First-principles data

cubic BN (space group F-43m, cubic), P on the N site, charge-neutral by PBEsol (partly with r2SCAN force constants) + T-matrix and Boltzmann transport (remark: the same calculation in r2SCAN missed its lab check) → concentration of defects at which the phonon thermal conductivity at 300 K falls by 10% 1e+19 per cm³, concentration of defects at which the phonon thermal conductivity at 300 K falls by 50% 2e+20 per cm³
the gas-phase reaction Si(NEt2)4 → SiH(NEt2)3 + EtN=CHMe by r2SCAN-D4//PBE0-D3(BJ) (remark: not checked against measurements) → single-step enthalpy barrier at 298 K 307.2 kJ/mol